DFT results

Fr4Na4Te3Se in I4mm, tetragonal, uniaxial strain ∥ [110]: +3% by PET-MAD-S 1.6 (machine-learned potential) → lowest q = 0 optical phonon frequency ν_opt (minus sign if imaginary) 18.85 cm^-1
KInO2 in R-3m, rhombohedral by HSE06 hybrid DFT → lowest q = 0 optical phonon frequency ν_opt (minus sign if imaginary) 111.7 cm^-1
HgZnTe2 in I-42d, tetragonal by r2SCAN meta-GGA → lowest q = 0 optical phonon frequency ν_opt (minus sign if imaginary) 26.81 cm^-1, lattice thermal conductivity at 300 K, averaged over x, y and z 1.422 W/(m·K), lattice thermal conductivity perpendicular to the c axis at 300 K 1.410 W/(m·K), directionally averaged lattice thermal conductivity at 300 K without isotope scattering 1.430 W/(m·K)
Zr4RuCu in Cmmm, orthorhombic, +1% (100) biaxial strain, out-of-plane dimension fixed by DFT (PBEsol) → lowest q = 0 optical phonon frequency ν_opt (minus sign if imaginary) 89.46 cm^-1